Computed values

- 4H-SiC, Nb_Si center, 4H polytype, quasi-cubic (k) Si site, charge +1: GGA-PBEsol (remark: from a small supercell, whose images affect the defect strongly) smallest eigenvalue of the on-site force-constant matrix of Nb 24.7 eV/Å², on-site IFC of Nb (intermediate axis) 30.3 eV/Å², on-site IFC of Nb (stiffest axis) 30.3 eV/Å²
- elementary step Si2* → 2 Si* on RhAl(110) with mixed Al/Rh termination: RPBE//rev-vdW-DF2 (remark: not checked against measurements; an adsorbate's atoms are at most weakly bonded to each other) ΔE_rxn (species adsorbed separately) -0.02 eV
- the gas-phase dissociative electron attachment e⁻ + B(vinyl) → B + C2H3⁻: B2GP-PLYP-D3(BJ)//ωB97X-D3(BJ) (remark: not checked against measurements) 0 K thermochemical threshold energy 3.61 eV
- H interstitial near the Al2O3/4H-SiC(0001) interface, 4.8 Å into the 4H-SiC from interface 2, the C face, (000-1), of 4H-SiC against Al2O3, bonded to 1 C + 1 Si at charge +1, bonded to 3 Si at charge -1: HSE06 (remark: one site in one model; this method missed its lab check) A_iso(1H) of the atom with the highest spin population, q = 0 1036.8 MHz
- NiSi in Pnma, no. 62, helium trapped by the nickel vacancy, He next to 6 Si and 4 Ni, including the vacancy's formation, He taken from He gas, removed Ni referred to the pure element: r2SCAN+rVV10 on rescaled r2SCAN geometries (remark: not checked against measurements) solution energy without ZPE correction 4.32 eV, solution energy including r2SCAN zero-point energy 4.43 eV
- oxygen-vacancy–nitrogen complex near the interface of an amorphous HfO2 film on amorphous InGa3Zn2O8, 1.0 Å into the amorphous HfO2 from interface 1: HSE06 (remark: one site in one model; shallow levels aren't counted; includes a wider rearrangement of the stack) stable charge state at the VBM of amorphous InGa3Zn2O8 4 e, equilibrium charge state at EF = EC in a-InGa3Zn2O8 -1 e
- pristine W(110), ordered monolayer of the thiol C6H6S (R-SH → RS* + ½ H2, R = phenyl), 4.04 molecules per nm², 2 per cell: rev-vdW-DF2 mean number of adsorbate–substrate bonds 3 per molecule, average adsorbate–substrate bond length d(S–W) 2.45 Å
- m-HfO2(010) with TiN(001) top and bottom electrodes and 3.7 additional O atoms per nm², O atom (bonded to 1 Ti at 1.97 Å and 3 Hf at 2.10 to 2.82 Å; 3.1 Å from the defect's centre; 2.1 Å into the monoclinic HfO2(010) from the electrode's outer plane) at an N vacancy (in the electrode's outer plane) in a stack: r2SCAN ΔSCF (remark: atoms' shifts narrowly missed their lab check; one small model of the interface; the shift's zero is unsure by a few tenths of an eV) O 1s XPS chemical shift relative to the average binding energy 3–5.5 Å from the metal electrode in defect-free monoclinic HfO2(010) -0.38 eV
- wurtzite-type ZnO with magnesium on 25% of the cation sites, filling adjoining basal planes sequentially, stress-free, Zn36Mg12O48 cell: r2SCAN+rVV10 density 5.040 g/cm3, effective polar phonon frequency perpendicular to c 427 1/cm, effective frequency of polar phonons polarized along c 409 1/cm
- clean RuAl(110) slab, surface Ru atom (bonded to 6 Al and 4 Ru, and to F of the adsorbate; level with the adsorbate-free surface's top heavy atom; one of 3 alike) beside reacted SF4 (split into FS (on Ru), F (on Al) and 2 × F (on Al and Ru)), coverage 1.00 per nm²: PBEsol ΔSCF on r2SCAN+rVV10 geometries (remark: its lab check passed, but had no case like this; its calibration, in a metal, may not carry over; other products may be lower) Ru 3d5/2 core-electron binding energy (CEBE) from EF on a scale anchored to one measured line 278.51 eV
- HfO2 in Pca21, no. 29, V_O-mediated N_O diffusion, path: the lowest for long-range travel along one line, charge -1: r²SCAN (remark: a change of spin could lower the barrier; not checked against measurements) migration energy ΔEm 2.71 eV
- amorphous oxide with a metal composition of In:Ga:Zn = 3:1:2, In atom (bonded to 5 O; 3.85 Å from the defect) at an O vacancy (charge +2; the missing O was bonded to 3 In and 1 Zn; nearest metals In at 2.4 Å, In at 2.5 Å, In at 2.6 Å, Zn at 2.8 Å and In at 3.5 Å): r²SCAN (remark: such values missed their lab check, which had only other elements; a learned potential made the glass) C_Q(¹¹⁵In) 350 MHz, quadrupolar asymmetry parameter ηQ 0.84